First-principles data

Crystal; Symmetry; Case; Method; Result
Hf5Si3; P63/mcm; Cu_Si center, site fraction 1/12; r²SCAN; density of states within about 0.4 eV of the Fermi level 0.474 states/eV per atom
Ag4Zn; C2/m; Li_Ag center (next to 8 Ag and 4 Zn), site fraction 1/28; HSE; density of states within about 0.4 eV of the Fermi level 0.236 states/eV per atom
FeCo5Ga6; C2/m; -; r²SCAN; density of states within about 0.4 eV of the Fermi level 0.398 states/eV per atom
HfTa2C2; Immm; -; HSE03; density of states within about 0.4 eV of the Fermi level 0.265 states/eV per atom
Ti5Sn3; P63/mcm; -; HSE03; density of states within about 0.4 eV of the Fermi level 0.598 states/eV per atom
ordered HfS0.4Se1.2Te0.4; P3m1; As_Te center (site 1 of 2), site fraction 1/6; MS-PBEl; density of states within about 0.4 eV of the Fermi level 0.146 states/eV per atom
CaCu4In; F-43m; Zr_Ca center, site fraction 1/4; r2SCAN+SOC; density of states within about 0.4 eV of the Fermi level 0.339 states/eV per atom
Mg7YZn5; Cm; neutral Zn-on-Mg antisite (next to 7 Mg, 1 Y and 6 Zn), 26-atom cell; r²SCAN; density of states within about 0.4 eV of the Fermi level 0.302 states/eV per atom
TaMo3Se2S4Te2; Cm; -; HISS; density of states within about 0.4 eV of the Fermi level 0.204 states/eV per atom
Ag7Cu; I4/mmm; neutral O_i center, 32-site supercell; r²SCAN; density of states within about 0.4 eV of the Fermi level 0.264 states/eV per atom
TiMnGaC; P63mc; neutral Mn_i center, 32-site supercell; HSE; "density of states within about 0.4 eV of the Fermi level 0.377 states/eV per atom; spin polarisation near the Fermi level 18.52 %; largest spin moment on one atom 3.032 μB"
4Hc-tantalum diselenide; -; Si_Se center (site 2 of 4), 12.5% Si-doped; r2SCAN+rVV10; density of states within about 0.4 eV of the Fermi level 0.581 states/eV per atom
TiCu3Al2; P63/mmc; neutral Al_Cu center (11-fold site), 48-site supercell; r²SCAN; density of states within about 0.4 eV of the Fermi level 0.432 states/eV per atom
Sc2PtSn; P21/m; neutral V_Pt center, 32-site supercell; HSE; density of states within about 0.4 eV of the Fermi level 0.316 states/eV per atom
HfZr5TiN7; Cm; -; rev-vdW-DF2; density of states within about 0.4 eV of the Fermi level 0.346 states/eV per atom
Ti5Si3; P63/mcm; Rh substituting for Ti (8-fold site), 1 in 20; mBEEF; density of states within about 0.4 eV of the Fermi level 0.678 states/eV per atom
In5Se6; C2/m; Ga_In center (site 2 of 3), site fraction 1/15; HSE; density of states within about 0.4 eV of the Fermi level 0.192 states/eV per atom
Hf2Mo2C3Si; P3m1; Fe_Mo center (site 3 of 4), 8.33% Fe-doped; GGA-PBEsol; density of states within about 0.4 eV of the Fermi level 0.407 states/eV per atom
Sc4Rh2NiGa; R-3m; Hf_Sc center (next to 1 Ga, 3 Ni, 4 Rh and 6 Sc), site fraction 1/16; optPBE-vdW; density of states within about 0.4 eV of the Fermi level 0.632 states/eV per atom
V3Mo; Fm-3m; -; LDA; density of states within about 0.4 eV of the Fermi level 1.402 states/eV per atom
La9Co2Sn3; P-3m1; neutral V_La center (14-fold site), 28-site supercell; SG4; density of states within about 0.4 eV of the Fermi level 0.918 states/eV per atom
BaSrLaO3; C2/c; -; r2SCAN+rVV10; density of states within about 0.4 eV of the Fermi level 0.264 states/eV per atom
Ti4C2SbP; P-6m2; neutral Sb_P center, 32-site supercell; LDA; density of states within about 0.4 eV of the Fermi level 0.521 states/eV per atom
Mg6GaSn; P4/mmm; neutral Ga_Mg center (next to 8 Mg and 4 Sn), 32-site supercell; LDA; density of states within about 0.4 eV of the Fermi level 0.375 states/eV per atom